Calculated properties

zinc blende indium antimonide [F-43m], under 8 GPa by PBEsol0 => computed lowest direct bandgap 1.672 eV [experimental value: InSb (sphalerite, F-43m) at ambient pressure: band gap 0.17 eV (300 K, direct)]
Ir2Sb [Fm-3m] by DFT-PBE => K_0 198 GPa